Simulation summary

compound	symmetry	system	functional	remark	γ_surf [J m-2]	lab value
L21 GaCo2Ta(110) slab	-	film thickness 4.2 Å	r2SCAN meta-GGA	doubtful: it includes the strain energy of another functional's geometry	2.5	-
Cu2Ti3(110) slab	I4/mmm	film thickness 6.5 Å	HSE06 hybrid DFT	doubtful: it includes the strain energy of another functional's geometry	1.9	-
CdPb2Te3(001) slab	Immm	film thickness 19.9 Å	HSE06 hybrid DFT	doubtful: it includes the strain energy of another functional's geometry	0.3	-
FeTaB4(11-20) slab	P6/mmm	film thickness 9.3 Å	HSE06 hybrid DFT	doubtful: it includes the strain energy of another functional's geometry	3.1	-
MoWZrN2(010) slab	Cc	film thickness 10.4 Å	r2SCAN+SOC	doubtful: it includes the strain energy of another functional's geometry	2.5	-
ordered Hf0.5Ti0.5N(10-10) slab	P-3m1	film thickness 6.2 Å	DFT-LDA	doubtful: it includes the strain energy of another functional's geometry	3.3	-
V3Zn2N	P4132	(001) surface, 4.9 Å film	PET-OMAD-S (machine-learned potential)	-	2.7	-
BaAu2GeTe4	I222	(010) surface, 4.0 Å film	PBEsol+D3(BJ)	doubtful: it includes the strain energy of another functional's geometry	0.5	-
CuZn3Ga	Cmcm	(010) surface, 5.7 Å film	HISS	doubtful: it includes the strain energy of another functional's geometry	1.0	-
AlCuNb(100) slab	I4mm	film thickness 4.3 Å	r2SCAN meta-GGA	-	2.2	-
Rh2Cr(10-10) slab	P6_3/mmc	film thickness 9.2 Å	DFT (PBEsol)	doubtful	2.9	-
NbPtGe	Pnma	(001) surface, 7.5 Å film	TM	doubtful: it includes the strain energy of another functional's geometry	2.3	-
Cr3V3Ge2(10-10) slab	R32	film thickness 5.6 Å	PET-OMat-S (machine-learned potential)	-	2.4	-
SrSn5Te6	C2/m	(010) surface, 20.2 Å film	DFT (PBEsol)	-	0.4	-
SnCd2Cs2Te4(010) slab	C2/m	film thickness 9.3 Å	SevenNet-l3i5 (machine-learned potential)	-	0.2	-
CaCu8As4	I4/m	(101) surface, 10.7 Å film	r2SCAN+rVV10	doubtful: it includes the strain energy of another functional's geometry	1.3	-
LaPd5Al2	I4/mmm	(100) surface, 8.3 Å film	HSE06 hybrid DFT	doubtful: it includes the strain energy of another functional's geometry	1.4	-
CoZrGe(010) slab	Pnma	film thickness 3.9 Å	HSE06 hybrid DFT	doubtful: it includes the strain energy of another functional's geometry	2.2	-
InY5Se4(110) slab	I4/m	film thickness 12.9 Å	BLYP	doubtful: it includes the strain energy of another functional's geometry	0.5	-
SnAu2Ba2As(11-20) slab	P-6m2	film thickness 4.6 Å	r2SCAN meta-GGA	-	0.6	-
NiCoRhIr(11-20) slab	R3m	film thickness 7.9 Å	HISS	doubtful: it includes the strain energy of another functional's geometry	2.0	-
beta-B2O3	Cmc21	(010) surface, 9.2 Å film	r2SCAN meta-GGA	doubtful: it includes the strain energy of another functional's geometry	0.6	B2O3 (phase not stated): mean surface energy 0.096 J/m² (solid)
AuPdSb2(10-10) slab	P-3m1	film thickness 3.7 Å	r2SCAN+SOC	-	0.4	-
ordered CdS0.4Se0.6(100) slab	C2	film thickness 18.9 Å	r2SCAN+rVV10	-	0.9	-